DFT results

Task: estimate the MACE-MPA-0 (machine-learned potential) result for Zn₅Se₂Te₃ [#160] (-3.6% (0001) biaxial strain).
Answer: energy relative to the unstrained cell 23.10 meV/atom and mean in-plane stress, positive in tension -3.906 GPa

Q: What does optB88-vdW give for NbS2 [P-3m1] (+3% biaxial strain in the (0001) plane)?
A: The density of states within about 0.2 eV of the Fermi level is 0.748 states/eV per atom, the mean Fermi velocity is 3.760 10⁵ m/s, the energy relative to the unstrained cell is 19.95 meV/atom and the mean in-plane stress, positive in tension is 4.981 GPa.

Task: estimate the DFT-PBE result for In2AsP [P-4m2] (+2% uniaxial strain along [001]).
Answer: mean transverse strain -0.666 %

Q: What does revPBE give for PtAu [#187] (+0.75% (0001) biaxial strain) (remark: doubtful)?
A: The density of states within about 0.2 eV of the Fermi level is 0.556 states/eV per atom.

Q: What does DFT-PBEsol give for Ti₃Nb₂Al₃ [#193] (-1.5% (101̄0) biaxial strain)?
A: The density of states within about 0.4 eV of the Fermi level is 0.871 states/eV per atom, the energy relative to the unstrained cell is 4.412 meV/atom and the mean in-plane stress, positive in tension is -2.630 GPa.

Task: estimate the DFT-PBE result for MnP-type NiSi [Pnma] (+6.75% shear strain between [100] and [001]) (remark: doubtful: the k-mesh, or the interpolation on it, may be too coarse).
Answer: density of states within about 0.2 eV of the Fermi level 0.290 states/eV per atom

Task: estimate the DFT (LDA) result for IrAg₂CuAl₂ [#115] (at a pressure of 16 GPa).
Answer: density of states within about 0.2 eV of the Fermi level 0.302 states/eV per atom

Q: What does DFT-PBEsol give for WS3 [Cmcm]?
A: The density of states within about 0.2 eV of the Fermi level is 0.342 states/eV per atom.

Measurements on AlAs (F-43m) at ambient pressure find a smallest direct gap of 3.01 eV (300 K).
Task: estimate the HSE06@PBE result for AlAs (at a pressure of 6 GPa).
Answer: calculated smallest direct gap 3.208 eV

Task: estimate the DFT-PBEsol result for Al₂TaSbO₈ [#8].
Answer: formation energy -2.51 eV per atom

Q: What does RPBE give for TlLiTi₄O₈ [#216]?
A: The magnetic moment is 0.07 μB per atom.

Q: What does DFT (r2SCAN) give for PbBiSbTe₄ [#119]?
A: The volume is 35.9 Å³ per atom.

As measured, TiO2 (phase not stated) has a formation enthalpy of -939.7 kJ/mol, or -3.246 eV/atom (298.15 K).
Q: What does DFT (r2SCAN) give for TiO₂ [#154] (remark: doubtful: it includes the strain energy of another functional's geometry)?
A: The formation energy is -3.22 eV per atom.

Q: What does DFT-PBEsol give for NbNiSi [#216] (in the MoNiSi lattice)?
A: The density of states within about 0.2 eV of the Fermi level is 0.851 states/eV per atom, the mean Fermi velocity is 3.380 10⁵ m/s and the largest spin moment on one atom is 0.000 μB.

Task: estimate the GW (G0W0 from PBE) result for stannite Ag₂ZnSnS₄.
Answer: calculated band gap 0.72 eV

Task: estimate the DFT-PBEsol result for Fe2Si [P63/mmc].
Answer: volume 10.8 Å³ per atom

Task: estimate the LDA (VWN) result for Mg₃ZnO₄ [#166] ([0001] axis strained uniaxially by +1%).
Answer: calculated smallest direct gap 3.014 eV

Q: What does PBE+U give for LaV₂F₁₁ [#140]?
A: The magnetic moment is 0.14 μB per atom.

Q: What does DFT-PBEsol give for a 2D form of BiSbTe₃ (in-plane εxx = εyy = +1.6%)?
A: The mean distance to the nearest neighbour is 3.054 Å, the height between the outermost atoms is 7.307 Å, the shortest distance from Bi to its first shell of neighbours is 3.050 Å and the longest distance from Bi to its first shell of neighbours is 3.234 Å.

When TiCu (amorphous) at ambient pressure is measured, the density is 6.25 g/cm³. When TiCu (γ, B11, P4/nmm) at ambient pressure is measured, a = 3.107, c = 5.919 Å.
Task: estimate the DFT-PBEsol result for gamma-TiCu [P4/nmm] (at 10 GPa).
Answer: lattice constant a 3.012 Å, lattice constant c 5.738 Å, density 7.106 g/cm³, mean distance to the nearest neighbour 2.515 Å, shortest distance from Cu to its first shell of neighbours 2.475 Å and longest distance from Cu to its first shell of neighbours 2.671 Å

Task: estimate the DFT-PBEsol result for InGa₄P₃As₂ [#160].
Answer: hole mass (harmonic mean over directions) 0.133 m_e

Task: estimate the DFT-PBE result for Ba₂YTaO₆ [#225] ([110] axis strained uniaxially by -1%).
Answer: density 6.930 g/cm³, mean distance to the nearest neighbour 2.226 Å, shortest distance from O to its first shell of neighbours 2.006 Å, longest distance from O to its first shell of neighbours 2.250 Å and mean transverse strain 0.282 %

Task: estimate the PET-OMAD-S (machine-learned potential) result for a 2D form of Ge₄P₂BrCl (uniaxial strain of +6% in the sheet plane, transverse to the shortest primitive vector).
Answer: energy relative to the unstrained cell 6.921 meV/atom and uniaxial stress, positive in tension 1.726 N/m

Task: estimate the TPSS result for Tl₂ZnCl₄ [#4].
Answer: calculated band gap 4.20 eV